With r²SCAN+rVV10, we obtain for a top Ga atom (originally bonded to 5 F) carrying 3 OCH3 (the surface has 3 F fewer) on GaF$_3$(01-12) slab at its fivefold-coordinated site (2.01 nm² slab cell) (remark: a state may be metastable) a Bader charge of the Ga atom of 2.13 e, a sum of the Bader charges of the ligands of -1.83 e, an outward displacement of the Ga atom of 0.28 Å, a shortest bond distance from the Ga atom to the surface of 1.94 Å and a number of bonds still linking the Ga atom to the surface of 3.
Calculations on a top Ga atom (originally bonded to 3 F and 2 O) carrying 1 CH3 (the surface has 1 F fewer) on fluorinated β-Ga2O3(010), with 11.6 F per nm² (1.37 nm² cell) with r²SCAN+rVV10 (remark: the surface is metastable, as it has a lower form) yield a Bader charge of the Ga atom of 1.69 e, a sum of the Bader charges of the ligands of -0.22 e, an outward displacement of the Ga atom of 0.12 Å, a shortest bond distance from the Ga atom to the surface of 1.86 Å and a number of bonds still linking the Ga atom to the surface of 3.
With r2SCAN meta-GGA, we obtain for a Ga dopant on a Cd site (Ga$_{Cd}$) in zinc blende CdS in #216 a QTAIM charge of the Ga atom with the defect in the +1 charge state of 1.35 e.
Calculations on a top Ga atom (originally bonded to 3 N and 3 F) carrying 1 hfac (the surface has 1 F fewer) on GaN(0001), with three F for every four top Ga atoms (1.40 nm² slab cell) with r²SCAN+rVV10 (remark: the polar slab has an unscreened field) yield a Bader charge of the Ga atom of 1.77 e, a sum of the Bader charges of the ligands of -0.71 e, an outward displacement of the Ga atom of -0.15 Å, a shortest bond distance from the Ga atom to the surface of 1.91 Å and a number of bonds still linking the Ga atom to the surface of 3.
Calculations on Ga on Mo's site in 2H-MoSe2 in P63/mmc with r²SCAN+rVV10 (remark: this charge state isn't settled) yield a QTAIM charge of the Ga atom with the defect in the 0 charge state of 1.06 e.
Calculations on a Ga dopant on an As site (Ga$_{As}$) in monoclinic As$_2$Te$_3$ (4i site, CN = 6 (Te), mean d = 2.88 Å) with r²SCAN+rVV10 yield a QTAIM charge of the Ga atom with the defect in the 0 charge state of 0.67 e.
With r²SCAN+rVV10, we obtain for a neutral Ga atom on Al's site in clean AlN(000-1) 2x2, Al adatom model (in-plane supercell area 1.00 nm²) a Bader charge of the Ga atom (in an adatom's place) of 1.34 e, a Bader charge of the Ga atom (in the second atomic layer) of 1.70 e, a Bader charge of the Ga atom (in the fourth atomic layer) of 1.65 e and a Bader charge of the Ga atom (in the sixth atomic layer) of 1.66 e.
With r2SCAN meta-GGA, we obtain for a Ga dopant on a Ge site (Ga$_{Ge}$) in rutile GeO$_2$ a QTAIM charge of the Ga atom with the defect in the -1 charge state of 2.08 e.